Simulation summary

compound, symmetry, case, functional, remark, calculated bandgap energy [eV]
Sr2Ag2AsPO8, "Amm2, no. 38", uniaxial [010] strain of +1%, DD-RSH-CAM, doubtful: the differences between the cells may be largely numerical noise or rounding, 5.47
NaAlPb2O6, "R3, no. 146", -, r2SCAN+rVV10, -, 0.98
ZrAuZn2, "Fm-3m, no. 225", -, WC, -, 0.00
SrCd2C3N6, "C2/m, no. 12", -, DD-RSH-CAM, -, 4.78